Calculated properties

compound	symmetry	case	functional	remark	isotropic ⁷⁵As hyperfine coupling a [MHz]	axial ⁷⁵As hyperfine coupling b (A∥ = a + 2b) [MHz]
zinc-blende GaAs	F-43m	Te on As's site next to a vacancy of Ga, charge 0, spin 1, about C3v symmetry, nucleus: As with 4 Ga at 2.45 to 2.47 Å, 4.11 Å from the atom with the most spin, mean of 3 alike	PBEsol on HSE06 geometries	the ground state is unsure; probably depends on the cell's size; the isotropic part lacks core polarization; in a test radical the isotropic part was over 25% off the all-electron value	4.24	5.70